clean W(110), surface W atom (bonded to 10 W, and to C and O of the adsorbate; 0.1 Å above the adsorbate-free surface's top heavy atom; one of 4 alike) beside the adsorbed product of the step Ru(dmbd)(CO)3 → Ru(dmbd)(CO)2* + CO* (dmbd = 2,3-dimethylbutadiene), θ = 0.88 nm⁻² / RPBE ΔSCF on r2SCAN+rVV10 geometries (remark: its lab check passed, but had no case like this; the product may have lower forms) / W 4f7/2 binding energy (referenced to the Fermi level, calibrated to one measured line) 31.38 eV / W 4f7/2 CLS relative to the substrate component -0.01 eV